Within r²SCAN, melt-quenched amorphous 50HfO<sub>2</sub>-36.4ZrO<sub>2</sub>-9.1Al<sub>2</sub>O<sub>3</sub>-4.5Ta<sub>2</sub>O<sub>5</sub> (mol%) (remark: a learned potential made the glass) is found to have a static relative permittivity of 18.6.
amorphous Si54B46 oxynitride with 11% N was studied in r2SCAN with HSE06's shift (remark: a learned potential made the glass), where its theoretical E<sub>Tauc</sub> equals 5.75 eV and its index of refraction at 633 nm equals 1.502.
amorphous As37Se63 was studied in r2SCAN with HSE06's shift (remark: a learned potential made the glass; this method failed a lab check: Tauc gap, between like materials), where its theoretical E<sub>Tauc</sub> equals 1.57 eV.
a-Si0.87B0.13O1.07N0.58 was studied in r2SCAN+rVV10 (remark: a learned potential made the glass), where its mass density equals 2.450 g/cm³, its tensile modulus equals 107 GPa, its mean number of nearest neighbours around a cation equals 3.83, its mean bond distance equals 1.647 Å and its formation energy equals -2.13 eV per atom.
amorphous Hf53Ti19Ge17Zr11 oxide was studied in r2SCAN+rVV10 (remark: a learned potential made the glass), where its mass density equals 7.198 g/cm³, its tensile modulus equals 131 GPa, its mean number of nearest neighbours around a cation equals 5.94, its mean bond distance equals 2.043 Å and its formation energy equals -3.30 eV per atom.
melt-quenched amorphous Hf<sub>0.55</sub>Al<sub>0.45</sub>O<sub>1.001</sub>N<sub>0.516</sub> was studied in r²SCAN (remark: a learned potential made the glass), where its static relative permittivity equals 17.0.
melt-quenched amorphous Ge<sub>19</sub>As<sub>15</sub>S<sub>66</sub> was studied in r2SCAN with HSE06's shift (remark: a learned potential made the glass), where its index of refraction at 1550 nm equals 2.152.
Within r2SCAN with HSE06's shift, melt-quenched amorphous La<sub>0.6</sub>Hf<sub>0.23</sub>Sc<sub>0.17</sub>O<sub>0.911</sub>N<sub>0.469</sub> (remark: a learned potential made the glass) is found to have a theoretical E<sub>Tauc</sub> of 3.32 eV and an index of refraction at 633 nm of 2.332.
amorphous Hf67Al33 oxide was studied in r²SCAN (remark: a learned potential made the glass), where its static relative permittivity equals 15.5.
Within r2SCAN with HSE06's shift, melt-quenched amorphous 41.8La<sub>2</sub>O<sub>3</sub>-58.2TiO<sub>2</sub> (mol%) (remark: a learned potential made the glass) is found to have a theoretical E<sub>Tauc</sub> of 4.56 eV and an index of refraction at 633 nm of 2.146.
amorphous Fe73B19W8 was studied in r²SCAN (remark: a learned potential made the glass), where its mass density equals 8.696 g/cm³, its mean number of nearest neighbours equals 12.2, its mean bond distance equals 2.505 Å and its formation energy equals 0.0876 eV per atom.
melt-quenched amorphous 63SnO<sub>2</sub>·37ZnO was studied in r2SCAN with HSE06's shift (remark: a learned potential made the glass), where its index of refraction at 633 nm equals 2.071.
Within r2SCAN with HSE06's shift, melt-quenched amorphous 75SiO<sub>2</sub>·25GeO<sub>2</sub> (remark: a learned potential made the glass) is found to have a theoretical E<sub>Tauc</sub> of 6.18 eV and an index of refraction at 633 nm of 1.487.
Within r2SCAN+rVV10, melt-quenched amorphous 80SnO<sub>2</sub>·20SiO<sub>2</sub> (remark: a learned potential made the glass) is found to have a mass density of 5.682 g/cm³, a tensile modulus of 107 GPa, a mean number of nearest neighbours around a cation of 5.46, a mean bond distance of 2.001 Å and a formation energy of -1.94 eV per atom.
melt-quenched amorphous Al<sub>0.43</sub>Hf<sub>0.29</sub>Zr<sub>0.28</sub>O<sub>1.579</sub>N<sub>0.137</sub> was studied in r2SCAN with HSE06's shift (remark: a learned potential made the glass), where its theoretical E<sub>Tauc</sub> equals 4.49 eV and its index of refraction at 633 nm equals 2.035.
Within r2SCAN+rVV10, melt-quenched amorphous Ge<sub>34</sub>As<sub>15</sub>Se<sub>51</sub> (remark: a learned potential made the glass) is found to have a mass density of 4.543 g/cm³, a tensile modulus of 23.6 GPa, a mean number of nearest neighbours of 2.82, a mean bond distance of 2.424 Å and a formation energy of -0.123 eV per atom.
melt-quenched amorphous 25Nb<sub>2</sub>O<sub>5</sub>-40SiO<sub>2</sub>-35TiO<sub>2</sub> (mol%) was studied in r2SCAN with HSE06's shift (remark: a learned potential made the glass), where its theoretical E<sub>Tauc</sub> equals 4.34 eV and its index of refraction at 633 nm equals 1.992.
amorphous Fe66Ni16B12Si6 was studied in r²SCAN (remark: a learned potential made the glass), where its mass density equals 7.454 g/cm³, its mean number of nearest neighbours equals 12.3, its mean bond distance equals 2.496 Å and its formation energy equals -0.00683 eV per atom.
Within r2SCAN with HSE06's shift, melt-quenched amorphous Ge<sub>21</sub>As<sub>19</sub>Sb<sub>22</sub>Se<sub>38</sub> (remark: a learned potential made the glass) is found to have an index of refraction at 1550 nm of 3.827.
Within r2SCAN+rVV10, melt-quenched amorphous 73.4HfO<sub>2</sub>-18.4Al<sub>2</sub>O<sub>3</sub>-8.2La<sub>2</sub>O<sub>3</sub> (mol%) (remark: a learned potential made the glass) is found to have a mass density of 7.609 g/cm³, a tensile modulus of 142 GPa, a mean number of nearest neighbours around a cation of 5.99, a mean bond distance of 2.100 Å and a formation energy of -3.62 eV per atom.
Within r2SCAN with HSE06's shift, melt-quenched amorphous 81.8Ga<sub>2</sub>O<sub>3</sub>·9.1SnO<sub>2</sub>·9.1ZnO (remark: a learned potential made the glass) is found to have an index of refraction at 633 nm of 1.895.
melt-quenched amorphous 67Al<sub>2</sub>O<sub>3</sub>-16.5Ta<sub>2</sub>O<sub>5</sub>-16.5ZrO<sub>2</sub> (mol%) was studied in r²SCAN (remark: a learned potential made the glass), where its static relative permittivity equals 10.9.
melt-quenched amorphous 52MgO-48SiO<sub>2</sub> (mol%) was studied in a learned potential, where its mass density equals 2.657 g/cm³, its number density equals 79.69 atoms/nm³ and its mean cation co-ordination number equals 4.421.
melt-quenched amorphous 58.2HfO<sub>2</sub>-19.9Al<sub>2</sub>O<sub>3</sub>-14.2La<sub>2</sub>O<sub>3</sub>-7.8Nb<sub>2</sub>O<sub>5</sub> (mol%) was studied in r²SCAN (remark: a learned potential made the glass), where its static relative permittivity equals 17.6.